Simulation summary

| Formula | Symmetry | Case | Method | Remark | Result |
|---|---|---|---|---|---|
| the aqueous conversion of [Cr(C2H5O7P2)(H2O)4] (octahedral, quartet, ligand bound by 2 phosphoryl O, protonated at alcohol O and phosphoryl O) to [Cr(C2H6O7P2)(OH)(H2O)3] (octahedral, quartet, ligand bound by 2 phosphoryl O, protonated at alcohol O and phosphoryl O ×2) | - | balanced by liquid water; ligand, in any protonation state: 1-hydroxyethane-1,1-diphosphonate | ωB97M-V/SMD//B3LYP-D4 with 12 explicit outer waters and a learned potential's vibrations | not checked against measurements; unsure by about 10 kJ/mol | ΔG°(25 °C) 12.0 kJ/mol |
| reaction Ru(CH2CHCHCH2)(PhEt)* → Ru(CH2CHCHCH)(PhEt)* + H* on Ru(0001) precovered with 7.5 CO per nm² | - | 1.59 nm² cell, PhEt: ethylbenzene | r2SCAN+rVV10//rev-vdW-DF2 | the same calculation in rev-vdW-DF2 missed its lab check on clean surfaces' barriers; the clean surface was searched harder than the layer | transition-state destabilisation relative to the clean surface, both energies referenced to the gas (positive = less stable) 1.43 eV |
| hafnium carbide | Fm3̄m | vacancy-mediated migration of Zn, substituting for Hf, as a complex with a vacant Hf site | optB86b-vdW on r2SCAN geometries | not checked against measurements; activation energies built on it missed their lab check | migration barrier in all three dimensions 5.42 eV; highest saddle-point energy for solute jumps, relative to the most stable solute–vacancy pair 2.59 eV |
| the reaction NH* + O* → OH* + N* on Si-terminated CoSi2(111) precovered with 9.9 N per nm² | - | 1.12 nm² cell | r2SCAN+rVV10//rev-vdW-DF2 | the same calculation in rev-vdW-DF2 missed its lab check on clean surfaces' barriers; the surface itself rearranges; the layer rearranges into a higher form than its reference, and a lower one may exist; the program warned about an electronic state; may include a further rebuilding of the surface | E_a,rev (from separately adsorbed products) 0.32 eV |
| H transfer from adsorbed HCOOH to adsorbed acac, giving Hacac* + HCOO*, on Rh(100) | - | Hacac: acetylacetone (enol), acac: acetylacetonate | harmonic transition-state theory on RPBE//rev-vdW-DF2 | a lower minimum lies just before the saddle | log10 of the forward rate constant in s⁻¹ at 200 °C, per site at unit coverages 12.5; log10 of the forward rate constant in s⁻¹ at 300 °C, per site at unit coverages 12.4; log10 of the forward rate constant in s⁻¹ at 400 °C, per site at unit coverages 12.3 |
| α-cristobalite SiO2(101) with 4.9 single silanols per nm² | - | C atom (bonded to 2 H, C and Al; C-C 1.54 Å, C-Al 1.97 Å) of intact adsorbed AlEt2Cl, coverage 0.61 per nm² | r2SCAN on r2SCAN+rVV10 geometries | - | net Bader charge of the carbon atom in the ground state -0.59 e; Bader charge of C with the core hole (hole charge included) -1.33 e; increase in the adsorbate's Bader electron population with the core hole (an overestimate of the charge transfer) 0.08 |
| aqueous hydrolysis of the silicon–nitrogen bond by H2O in silicon nitride modeled as the SiF₃-N(SiH₃)₂ cluster | - | etchant at 1 mol/L, no additional explicit waters, associative path | r2SCAN-D4/SMD//B3LYP-D4 | this method missed its lab check; the change with temperature is unreliable; ωB97M-V's Si-N barriers are far below those from measured etch rates | log10 of the reaction rate per bond in 1/s from the Eyring equation for pure water at 80 °C -3.2; log10 of the reaction rate per bond in 1/s from the Eyring equation for pure water at 160 °C -1.2 |
| amorphous indium gallium zinc oxide with an atomic ratio of In:Ga:Zn = 10:1:1 | - | O vacancy holding two H (charge +2) | r²SCAN | not checked against measurements; a learned potential made the glass; without the cell's charged background, about 0.2 eV higher per unit of positive charge; with the core hole its sign may differ; some sites include a lasting rearrangement of the glass | initial-state O 1s binding energy shift (averaged over non-hydroxyl O within 4 Å of the defect, relative to the same atoms in the defect-free structure, mean of 7 sites) 0.14 eV; initial-state chemical shift of the O 1s binding energy (average for O up to 4 Å from the defect, OH groups excluded, relative to their own defect-free values, lower end of the range over 7 sites) 0.04 eV; initial-state O 1s ⟨E_B(with defect) − E_B(without defect)⟩ over the same non-OH O atoms within 4 Å of the defect (maximum of 7 sites) 0.21 eV |
| chlorine diffusion along the Σ11 (113)[11̄0] symmetric tilt grain boundary in face-centered cubic iridium | - | - | PBEsol | the same calculation in r2SCAN missed its lab check | energy of the segregated solute minus that at its most stable site in bulk Ir -1.13 eV |
| hydroxylated monoclinic HfO2(-111), with 2.3 terminal OH and 2.3 bridging OH per nm² | - | Nb atom (bonded to 5 Cl, and to O of the surface) of intact adsorbed NbCl5, coverage 0.76 per nm² | HSE06 ΔSCF on r2SCAN+rVV10 geometries | its lab check passed, but had no case like this; its calibration, in a metal, may not carry over; a bond of the surface opens; less sure, as electrons probably drifted into a level that the hole pulls down; less sure for a transition metal in a compound | Nb 3d5/2 binding energy (referenced to the vacuum level of the adsorbate-free surface, calibrated to one measured line) 212.90 eV |
| amorphous indium gallium zinc oxide with an atomic ratio of In:Ga:Zn = 1:3:2 | - | O atom (bonded to 1 In and 3 Zn; to 1 In and 2 Zn without the defect; 3.78 Å from the defect) at an O vacancy holding one H (charge -1; as H on metal; the missing O was bonded to 2 Ga and 1 Zn; nearest metals Ga at 1.5 Å, Ga at 1.7 Å, Zn at 2.3 Å, Ga at 3.2 Å and Ga at 3.3 Å) | LAK on r2SCAN geometries | such values missed their lab check; a learned potential made the glass; metals trap two of the electrons, and in HSE06 such forms are almost never as stable as charge +1 | nuclear quadrupole coupling constant C_Q of ¹⁷O -2.49 MHz |
| the gas-phase dissociative ionization e⁻ + NiMe2(cod) → NiMe2 + cod⁺ + 2 e⁻ | - | cod: 1,5-cyclooctadiene | r2SCAN-D4//ωB97X-D3(BJ) | not checked against measurements; a ground state's spin is unsure | 0 K thermochemical threshold energy 10.38 eV |
| amorphous In-Ga-Zn oxide (In:Ga:Zn = 2:1:2) | - | O atom (bonded to 2 In, 1 Ga and 1 Zn; 2.82 Å from the defect) at an O vacancy (charge 0; the missing O was bonded to 2 In, 1 Ga and 1 Zn; nearest metals Zn at 1.5 Å, Ga at 1.6 Å, In at 2.7 Å, In at 2.7 Å and Zn at 3.2 Å) | LAK on r2SCAN geometries | such values missed their lab check; a learned potential made the glass | nuclear quadrupole coupling constant C_Q of ¹⁷O -2.47 MHz |
| amorphous-phase GeSe | - | reaction Ge-Ge + NH3 → Ge-NH2 + H-Ge of one molecule with one Ge-Ge bond, representative site, bond length 2.64 Å, first shell of attacked Ge: 2 Se + 1 Ge, first shell of leaving Ge: 2 Se + 2 Ge at 109°, 111°, 131° to the bond | r2SCAN+rVV10 | this method missed its lab check on reaction energies; a learned potential made the glass; other bonds change too; includes a lasting rearrangement of the glass | reaction energy relative to the gas-phase molecule and the pristine glass (negative = exothermic) 1.93 eV |
| amorphous SiBCN containing 8 atomic percent hydrogen (modeled as Si₂₈B₂₄N₅₄C₈H₁₀) | - | one NO molecule, at one cell's bottleneck, in a ring of 2 Si, 5 B, 2 C and 5 N atoms, centred 1.23 Å from the nearest atom of the undisturbed glass, closest contact O to H 1.81 Å | r2SCAN+rVV10 | the glass is a bond-switching model; the search can miss sites where the gas takes an electron or reacts; for the intact gas, which may also react with the glass | hop length d over the migration barrier 3.1 Å; largest shift in position of a glass atom from before to after the hop 0.6 Å; single-jump E_a from the less stable side (coarser settings) 0.21 eV; barrier height of that single hop above the lower of its two minima, at coarser numerical settings 1.74 eV |
| gaseous Sn(NMe2)4 | - | name: tetrakis(dimethylamido)tin (TDMASn) | binary-encounter-Bethe (BEB) theory on Hartree-Fock orbitals with an ωB97M-V threshold | this method missed its lab check | σ_max (total electron-impact ionization) 34.7 Å² |